## silanol-terminated alpha-cristobalite SiO₂ (101) surface, 4.9 OH nm⁻², all single silanols, etch step (*O)3Si(OH) + HF(g) → (*O)2SiF(OH) + *OH (HF breaking the Si-O back bond, with a neighbouring group of the surface as the proton's relay), simulation cell with a 1.63 nm² cross-section parallel to the surface
r2SCAN+rVV10 results
transition-state Bader charge of the reacting Si atom: 3.35 e
transition-state Bader charge of the reacting F atom: -0.87 e